| formula | system | theory | remark | result |
|---|---|---|---|---|
| underdense amorphous InGaZnO4 of density 4.75 g/cm³ | In atom (with a share of the trapped electrons; neighbours O at 2.14, 2.14 and 2.18 Å; nearest metal In at 2.96 Å; 1.87 Å from the defect) at an O vacancy (charge 0; the missing O was bonded to 3 In; nearest metals In at 1.9 Å, In at 2.0 Å, In at 3.0 Å, Zn at 3.3 Å and In at 3.6 Å) | HSE06 on r2SCAN geometries | such values missed their lab check, which had only other elements; a learned potential made the glass | quadrupole coupling C_Q of ¹¹⁵In 129 MHz; field-gradient asymmetry η 0.74 |
| amorphous InGaZnO_x (In/Ga/Zn molar ratio 1/1/2) | In atom (bonded to 6 O; 3.68 Å from the defect) at an O vacancy holding one H (charge +1; as H on metal; the missing O was bonded to 1 In, 1 Ga and 2 Zn; nearest metals In at 2.0 Å, Zn at 2.3 Å, Zn at 2.4 Å, Ga at 2.7 Å and Zn at 3.5 Å) | r2SCAN | such values missed their lab check, which had only other elements; a learned potential made the glass; includes a lasting rearrangement of the glass | quadrupole coupling C_Q of ¹¹⁵In 229 MHz; field-gradient asymmetry η 0.72 |
| amorphous InGaZnO_x (In/Ga/Zn molar ratio 2/1/2) | In atom (bonded to 6 O at 2.08 to 2.40 Å), melt-quench model no. 1, without defects | LAK on r2SCAN geometries | such values missed their lab check, which had only other elements; a learned potential made the glass | quadrupole coupling C_Q of ¹¹⁵In 235 MHz |
| amorphous InGaZnO_x (In/Ga/Zn molar ratio 2/1/1) | In atom (bonded to 6 O at 2.16 to 2.26 Å), melt-quench model no. 6, without defects | r2SCAN | such values missed their lab check, which had only other elements; a learned potential made the glass | quadrupole coupling C_Q of ¹¹⁵In 138 MHz; field-gradient asymmetry η 0.36 |